First-principles data

We ran r2SCAN + SOC + Boltzmann transport on Li2PtGa in F-43m, cubic (remark: the same calculation in r2SCAN missed its lab check) and found that its λ_mfp at 295 K, from ρλ/ρe-ph is 9.93 nm and its current-weighted average mean free path of electrons at 295 K is 10.6 nm.
When rock-salt ZrN in Fm-3m, cubic is calculated with r2SCAN + Boltzmann transport (remark: this method missed its lab check; the phonons aren't converged), the λ_mfp at 295 K, from ρλ/ρe-ph is 4.71 nm and the current-weighted average mean free path of electrons at 295 K is 4.85 nm.
We ran RPBE + Boltzmann transport on B19 MoPt (remark: the same calculation in r2SCAN missed its lab check) and found that its electron mean free path in the a direction at 295 K, as the ρλ product over the electron-phonon resistivity is 4.03 nm, its EMFP at 295 K, ∥ b (ρλ product / phonon-limited resistivity) is 4.07 nm, its electron mean free path λ along c at 295 K, from the ρλ product and the phonon-limited resistivity is 4.14 nm, its current-weighted average electronic mean free path in the a direction at 295 K is 4.71 nm, its b-axis electron mean free path at 295 K (current-weighted average) is 5.18 nm and its current-weighted electron MFP along c at 295 K is 5.21 nm.
We ran r2SCAN + Boltzmann transport on B2 ScAg (remark: this method missed its lab check) and found that its λ_mfp at 295 K, from ρλ/ρe-ph is 5.14 nm and its current-weighted average mean free path of electrons at 295 K is 5.27 nm.
When L12 MgAg3 in Pm-3m is calculated with PBEsol + Boltzmann transport (remark: the same calculation in r2SCAN missed its lab check), the λ_mfp at 295 K, from ρλ/ρe-ph is 29.0 nm and the current-weighted average mean free path of electrons at 295 K is 29.8 nm.
We ran RPBE + Boltzmann transport on Li2AgSn in F-43m, cubic (remark: the same calculation in r2SCAN missed its lab check) and found that its λ_mfp at 295 K, from ρλ/ρe-ph is 11.7 nm and its current-weighted average mean free path of electrons at 295 K is 12.3 nm.
When CsCl-type LiAg in Pm-3m, cubic is calculated with r2SCAN + SOC + Boltzmann transport (remark: the same calculation in r2SCAN missed its lab check), the λ_mfp at 295 K, from ρλ/ρe-ph is 12.8 nm and the current-weighted average mean free path of electrons at 295 K is 14.2 nm.
We ran RPBE + Boltzmann transport on C15 Al2Y (remark: the same calculation in r2SCAN missed its lab check) and found that its λ_mfp at 295 K, from ρλ/ρe-ph is 5.51 nm and its current-weighted average mean free path of electrons at 295 K is 6.74 nm.
We ran r2SCAN + Boltzmann transport on LuSi in Cmcm (remark: this method missed its lab check) and found that its electron mean free path in the a direction at 295 K, as the ρλ product over the electron-phonon resistivity is 9.12 nm, its EMFP at 295 K, ∥ b (ρλ product / phonon-limited resistivity) is 10.2 nm, its electron mean free path λ along c at 295 K, from the ρλ product and the phonon-limited resistivity is 8.04 nm, its current-weighted average electronic mean free path in the a direction at 295 K is 9.18 nm, its b-axis electron mean free path at 295 K (current-weighted average) is 10.5 nm and its current-weighted electron MFP along c at 295 K is 8.76 nm.
We ran r2SCAN + SOC + Boltzmann transport on L12 NbZn3 (remark: the same calculation in r2SCAN missed its lab check) and found that its λ_mfp at 295 K, from ρλ/ρe-ph is 13.0 nm and its current-weighted average mean free path of electrons at 295 K is 13.9 nm.
When Pt2Al3 in P-3m1, trigonal is calculated with r2SCAN + SOC + Boltzmann transport (remark: the same calculation in r2SCAN missed its lab check), the electron mean free path in the a direction at 295 K, as the ρλ product over the electron-phonon resistivity is 26.4 nm, the electron mean free path λ along c at 295 K, from the ρλ product and the phonon-limited resistivity is 27.8 nm, the current-weighted average electronic mean free path in the a direction at 295 K is 27.4 nm and the current-weighted electron MFP along c at 295 K is 28.9 nm.
When CaRh2Ge2 in I4/mmm, tetragonal is calculated with PBEsol + Boltzmann transport (remark: the same calculation in r2SCAN missed its lab check), the electron mean free path in the a direction at 295 K, as the ρλ product over the electron-phonon resistivity is 12.4 nm, the electron mean free path λ along c at 295 K, from the ρλ product and the phonon-limited resistivity is 15.4 nm, the current-weighted average electronic mean free path in the a direction at 295 K is 13.5 nm and the current-weighted electron MFP along c at 295 K is 15.8 nm.
When CrB-type ScSi in Cmcm is calculated with RPBE + Boltzmann transport (remark: the same calculation in r2SCAN missed its lab check), the electron mean free path in the a direction at 295 K, as the ρλ product over the electron-phonon resistivity is 8.24 nm, the EMFP at 295 K, ∥ b (ρλ product / phonon-limited resistivity) is 9.47 nm, the electron mean free path λ along c at 295 K, from the ρλ product and the phonon-limited resistivity is 7.62 nm, the current-weighted average electronic mean free path in the a direction at 295 K is 8.53 nm, the b-axis electron mean free path at 295 K (current-weighted average) is 9.76 nm and the current-weighted electron MFP along c at 295 K is 8.14 nm.
When YIr2Si2 in I4/mmm is calculated with PBEsol + Boltzmann transport (remark: the same calculation in r2SCAN missed its lab check), the electron mean free path in the a direction at 295 K, as the ρλ product over the electron-phonon resistivity is 8.14 nm, the electron mean free path λ along c at 295 K, from the ρλ product and the phonon-limited resistivity is 10.6 nm, the current-weighted average electronic mean free path in the a direction at 295 K is 9.89 nm and the current-weighted electron MFP along c at 295 K is 11.7 nm.
When CrB-type NbB is calculated with r2SCAN + Boltzmann transport (remark: this method missed its lab check), the electron mean free path in the a direction at 295 K, as the ρλ product over the electron-phonon resistivity is 15.3 nm, the EMFP at 295 K, ∥ b (ρλ product / phonon-limited resistivity) is 14.9 nm, the electron mean free path λ along c at 295 K, from the ρλ product and the phonon-limited resistivity is 15.4 nm, the current-weighted average electronic mean free path in the a direction at 295 K is 16.9 nm, the b-axis electron mean free path at 295 K (current-weighted average) is 16.3 nm and the current-weighted electron MFP along c at 295 K is 16.6 nm.
When 211 MAX phase Nb2AlC is calculated with r2SCAN + SOC + Boltzmann transport (remark: the same calculation in r2SCAN missed its lab check), the electron mean free path in the a direction at 295 K, as the ρλ product over the electron-phonon resistivity is 8.22 nm, the electron mean free path λ along c at 295 K, from the ρλ product and the phonon-limited resistivity is 6.92 nm, the current-weighted average electronic mean free path in the a direction at 295 K is 9.27 nm and the current-weighted electron MFP along c at 295 K is 7.59 nm.